Q: What does r²SCAN+rVV10 give for Tl<sub>2</sub>Pb<sub>2</sub>S<sub>3</sub> (C2/m, no. 12) (biaxially strained by -2% in the (001) plane)?
A: The softest optical mode frequency at q = 0 (negative if unstable) is 38.56 cm-1.

Q: What does HSE06 give for Ti<sub>4</sub>CN<sub>3</sub> (Pmmm, no. 47)?
A: The softest optical mode frequency at q = 0 (negative if unstable) is 165.3 cm-1.

Q: What does mBEEF give for Ba<sub>2</sub>LaNbO<sub>6</sub> (R-3, no. 148)?
A: The ΔH<sub>f</sub> is -3.3 eV atom⁻¹.

Q: What does HSE06 give for CaMn<sub>2</sub>Sn<sub>2</sub> (I4/mmm, no. 139) (at the lattice parameters of BaMn<sub>2</sub>Sn<sub>2</sub>) (remark: without LO-TO splitting)?
A: The ω<sub>max</sub>(Γ) is 181 cm-1.